SrMgCu2Si2 in P-3m1, Ag substituting for Mg, 1 in 4 by r2SCAN -> a-axis lattice constant 4.153 Å, c 7.319 Å, average nearest-neighbor distance at the 12-coordinate dopant site 2.756 Å, atomic volume change ΔΩ/Ω_0 -0.092 %
Pd2Au in I4/mmm, Zr substituting for Au, 1 in 9 by r2SCAN -> a-axis lattice constant 2.853 Å, c 11.69 Å, average nearest-neighbor distance at the 12-coordinate dopant site 2.812 Å, atomic volume change ΔΩ/Ω_0 0.528 %
hexagonal NbMoSi in P-62m, hexagonal by r2SCAN -> a-axis lattice constant 6.919 Å, c 3.336 Å
monoclinic ZrCl2I2 in P2/c, monoclinic by r2SCAN+D3(BJ) -> a-axis lattice constant 6.439 Å, b lattice parameter 8.889 Å, c 6.231 Å
Sc3Hf5P8 in R-3m by r2SCAN -> a-axis lattice constant 7.421 Å, c 18.23 Å
tetragonal SrTiO3, Mo(Ti) center, 1/8 substitution by r2SCAN -> a-axis lattice constant 5.525 Å, c 7.873 Å, average nearest-neighbor distance at the 6-coordinate dopant site 1.983 Å, atomic volume change ΔΩ/Ω_0 0.836 %
trigonal BaLaPd2Ga2 in P-3m1, trigonal, Co(Pd) center, 1/8 substitution by r2SCAN -> a-axis lattice constant 4.440 Å, c 8.671 Å, average nearest-neighbor distance at the 3-coordinate dopant site 2.428 Å, atomic volume change ΔΩ/Ω_0 -1.442 %
tetragonal TaZnAl2 in P4/mmm, tetragonal by r2SCAN -> a-axis lattice constant 3.972 Å, c 3.862 Å
monoclinic LaBiO4 in C2/c, monoclinic by HSE06 -> a-axis lattice constant 7.419 Å, b lattice parameter 11.58 Å, c 5.304 Å, ρ 7.748 g cm⁻³, average nearest-neighbor distance 2.098 Å, β (conventional cell) 129.2 degrees
Co2B in I4/mcm by PBEsol -> a-axis lattice constant 4.901 Å, c 4.186 Å; vs experiment: a = 5.016, c = 4.22 Å (CuAl2 type, X-ray powder diffraction)
trigonal Hf3Zr2SSe9 in P3m1, trigonal by r2SCAN+D3(BJ) -> a-axis lattice constant 3.757 Å, c 30.78 Å
ZrSi2-type HfSi2, Ga(Si) center (next to 6 Hf and 2 Si), 12.5% Ga substitution by r2SCAN -> a-axis lattice constant 3.680 Å, b lattice parameter 14.53 Å, c 3.671 Å, average nearest-neighbor distance at the 8-coordinate dopant site 2.708 Å, atomic volume change ΔΩ/Ω_0 1.053 %
tetragonal TaPd in P4/nmm, tetragonal, Mg(Pd) center, 1/16 substitution by r2SCAN -> a-axis lattice constant 3.290 Å, c 6.092 Å, average nearest-neighbor distance at the 14-coordinate dopant site 2.955 Å, atomic volume change ΔΩ/Ω_0 0.555 %
Fe4CoAl2 in R-3m by PBEsol -> a-axis lattice constant 3.961 Å, c 17.30 Å, ρ 7.123 g cm⁻³, average nearest-neighbor distance 2.391 Å, shortest interatomic contact 2.320 Å
tetragonal La2Pd3InSi4 in P-4m2, tetragonal by r2SCAN -> a-axis lattice constant 4.293 Å, c 10.40 Å
WReS3Se, 2D sheet by r2SCAN -> a-axis lattice constant 3.177 Å, b lattice parameter 5.624 Å, average nearest-neighbor distance 2.406 Å, out-of-plane distance between the outermost atoms 3.262 Å, average distance from Re to its 6 nearest neighbors 2.436 Å